Compound & Symmetry & Theory & Result \\
\hline
Co3Mn & P-6m2 & SevenNet-0 (machine-learned potential) & elastic constant C44 83.25 GPa; Poisson's ratio (Hill average) 0.303; longitudinal speed of sound in a polycrystal 6.002 km/s; transverse speed of sound in a polycrystal 3.190 km/s; elastic Debye temperature 486.9 K \\
monoclinic CCl3F3Ge & C2/m & SevenNet-l3i5+D3(BJ) (machine-learned potential) & volume 22.0 Å³ per atom \\